| formula | symmetry | case | theory | net magnetic moment [μB per atom] |
|---|---|---|---|---|
| Mn2CoAl2B2 | Cmmm | (100) surface, 7.1 Å film | r2SCAN+rVV10 | 0.85 |